compound  functional  remark  thermodynamic threshold (T = 0 K) [eV]
dissociative electron capture by gaseous SiH2(OH) to give SiH(OH) + H⁻  CCSD(T)//ωB97X-D3(BJ)  not checked against measurements  1.62